{"formula": "bare α-Al2O3(0001)", "case": "ordered monolayer of the sulfonic acid C18H38O3S (R-SO3H → RSO3* + H*, R = octadecyl, H* on a surface anion), 2.56 molecules per nm², 1 per cell", "xc": "rev-vdW-DF2", "total number of gauche linkages in the tails [per cell]": 0, "mean number of surface anchoring bonds [per molecule]": 2, "mean bond length between adsorbate O and surface Al [Å]": 1.88}
{"formula": "clean (1̄11) surface of monoclinic HfO₂", "case": "ordered monolayer of the carboxylic acid C13H23F3O2 (R-COOH → RCOO* + H*, R = 12,12,12-trifluorododecyl, H* on a surface anion), 2.29 molecules/nm², 1 per cell", "xc": "rev-vdW-DF2", "total number of gauche linkages in the tails [per cell]": 0, "mean number of surface anchoring bonds [per molecule]": 2, "mean bond length between adsorbate O and surface Hf [Å]": 2.21}